Simulation summary

- Al$_{4}$Pb (I4/m, no. 87): MACE-MPA-0 (machine-learned potential) atomic volume 20.2 Å³ per atom
- In$_{2}$AlP$_{2}$As (P3m1, no. 156), (0001) plane strained biaxially by +1%: PET-OMat-S (machine-learned potential) atomic volume 25.8 Å³ per atom